crystal & symmetry & theory & remark & highest zone-center phonon frequency [cm⁻¹] \\
\hline
BaPdBi₂ & Cmcm, no. 63 & r2SCAN & without LO-TO splitting & 143 \\
NiPtAl2 & P4/mmm & optPBE-vdW & without LO-TO splitting & 320 \\